[PBEsol] Mg5CdSe6 in Cm: ΔHf = -1.11 eV atom⁻¹
[HSE06] trigonal RbHgScF6 in P312: ΔHf = -3.01 eV atom⁻¹
[optB88-vdW] hexagonal LaPt4Zn in P-6m2: ΔHf = -0.78 eV atom⁻¹
[optPBE-vdW] tetragonal Lu3ScIn4 in I4/mmm: ΔHf = -0.38 eV atom⁻¹
[r2SCAN+D3(BJ)] trigonal TiP2O6F2 in P-3: ΔHf = -2.81 eV atom⁻¹
[r2SCAN+SOC] monoclinic Sn6Se2Te3S in C2: ΔHf = -0.31 eV atom⁻¹
[HSE06] monoclinic CdCu2GeTeSe3 in Cm: ΔHf = -0.42 eV atom⁻¹
[r2SCAN+SOC] trigonal In4N3As in P3m1: ΔHf = 0.00 eV atom⁻¹
[PBEsol] tetragonal RuRh in I41/amd: ΔHf = 0.05 eV atom⁻¹
[PBEsol] trigonal BaVAsO6 in P312: ΔHf = -2.20 eV atom⁻¹
[BLYP] MnPbO3 in R-3 (remark: doubtful: it includes the strain energy of another functional's geometry): ΔHf = -1.62 eV atom⁻¹
[PET-OMAD-S (machine-learned potential)] HfSi5C6 in R3: ΔHf = -0.16 eV atom⁻¹
[r²SCAN] orthorhombic TaMoCo2 in Cmmm: ΔHf = 0.09 eV atom⁻¹
[PBEsol] rhombohedral BaAlGaB2O7 in R3: ΔHf = -2.62 eV atom⁻¹
[PBEsol] orthorhombic bismuth orthotantalate in Cmc21: ΔHf = -2.27 eV atom⁻¹
[MACE-MPA-0 (machine-learned potential)] trigonal CaCdO2 in P3121: ΔHf = -2.01 eV atom⁻¹